Calculated properties

## PtNi₂Co₃ in #123, same cell size and shape as PtNi₂Al₃
BEEF-vdW results
lowest optical phonon at the zone centre (negative if imaginary): 78.78 cm⁻¹

## Cu₂GeO₂ in #15
r2SCAN meta-GGA results
lowest optical phonon at the zone centre (negative if imaginary): 21.09 cm⁻¹